Computed values

pseudobrookite-type Sc2TiO5, temperature: 900, bands: hse06, carriers: holes, doping: 19
functional: AMSET without the carriers' screening of phonons (r2SCAN's bands fitted to HSE06's, with spin-orbit coupling)
AMSET-predicted Seebeck coefficient α at nh = 10¹⁹ cm⁻³ and T = 900 K: 530 μV/K
maximum p-type power factor at 900 K from AMSET: 3.2 μW/(cm K²)
maximum p-type power factor along the best axis at 900 K from AMSET: 6.6 μW/(cm K²)
ratio of the maximum p-type power factor along the best axis to the worst-axis power factor at the same carrier concentration (AMSET, 900 K): 5.4
ZT_max (p-type, T = 900 K, κph assumed): 0.25

AgPS (Pnma)
functional: AMSET without the carriers' screening of phonons (r2SCAN's bands fitted to HSE06's, with spin-orbit coupling)
AMSET-predicted Seebeck coefficient α at nh = 10¹⁹ cm⁻³ and T = 900 K: 384 μV/K
1/τ_POP (holes, pure crystal, 900 K): 102.0 per ps
relative contribution of polar optical phonons to hole scattering in the pure crystal at 900 K: 88 %

BaIn2Sb4 (Pnma), temperature: 900, bands: hse06, carriers: holes, doping: 19
functional: AMSET without the carriers' screening of phonons (r2SCAN's bands fitted to HSE06's, with spin-orbit coupling)
AMSET-predicted Seebeck coefficient α at nh = 10¹⁹ cm⁻³ and T = 900 K: 203 μV/K
maximum p-type power factor at 900 K from AMSET: 5.9 μW/(cm K²)
maximum p-type power factor along the best axis at 900 K from AMSET: 21.0 μW/(cm K²)
ratio of the maximum p-type power factor along the best axis to the worst-axis power factor at the same carrier concentration (AMSET, 900 K): 78.8
ZT_max (p-type, T = 900 K, κph assumed): 0.37

MgBeSi2As4 (I-4), temperature: 900, bands: hse06, carriers: holes, doping: 19
functional: AMSET without the carriers' screening of phonons (r2SCAN's bands fitted to HSE06's, without spin-orbit coupling)
AMSET-predicted Seebeck coefficient α at nh = 10¹⁹ cm⁻³ and T = 900 K: 517 μV/K
maximum p-type power factor at 900 K from AMSET: 53.7 μW/(cm K²)
maximum p-type power factor along the best axis at 900 K from AMSET: 56.1 μW/(cm K²)
ratio of the maximum p-type power factor along the best axis to the worst-axis power factor at the same carrier concentration (AMSET, 900 K): 1.1
ZT_max (p-type, T = 900 K, κph assumed): 2.19

ordered Mg0.75Zn0.25Te (I-42m), temperature: 900, bands: hse06, carriers: holes, doping: 19
functional: AMSET without the carriers' screening of phonons (r2SCAN's bands fitted to HSE06's, with spin-orbit coupling)
AMSET-predicted Seebeck coefficient α at nh = 10¹⁹ cm⁻³ and T = 900 K: 481 μV/K
maximum p-type power factor at 900 K from AMSET: 10.7 μW/(cm K²)
maximum p-type power factor along the best axis at 900 K from AMSET: 10.8 μW/(cm K²)
ratio of the maximum p-type power factor along the best axis to the worst-axis power factor at the same carrier concentration (AMSET, 900 K): 1.0
ZT_max (p-type, T = 900 K, κph assumed): 0.66

AlSiS (R-3m)
functional: AMSET without the carriers' screening of phonons (r2SCAN's bands fitted to HSE06's, with spin-orbit coupling)
AMSET-predicted Seebeck coefficient α at nh = 10¹⁹ cm⁻³ and T = 900 K: 434 μV/K
1/τ_POP (holes, pure crystal, 900 K): 102.8 per ps
relative contribution of polar optical phonons to hole scattering in the pure crystal at 900 K: 72 %
hole conductivity σp from AMSET (10¹⁹ holes/cm³, 900 K): 32 S/cm